Compound & Case & Method & Remark & ¹¹⁵In quadrupolar coupling constant C_Q [MHz] & Electric-field-gradient (EFG) asymmetry η \\
\hline
amorphous InGaZnO4 & In atom (bonded to 5 O; 3.78 Å from the defect) at an O vacancy holding one H (charge -1; as H on metal; the missing O was bonded to 1 In, 1 Ga and 1 Zn; nearest metals In at 1.5 Å, Ga at 1.6 Å, Ga at 2.6 Å, Ga at 3.5 Å and Ga at 3.6 Å) & r²SCAN & such values missed their lab check, which had only other elements; a learned potential made the glass; the structure isn't a minimum in HSE06; metals trap two of the electrons, and in HSE06 such forms are almost never as stable as charge +1 & 248 & 0.68 \\